First-principles data

compound & symmetry & system & method & remark & highest zone-center phonon frequency [cm-1] \\
\hline
B2 cobalt aluminide & Pm$\bar{3}$m, No. 221 & +0.5% equibiaxial strain in (110) & EAM (force field) & without LO-TO splitting & 374 \\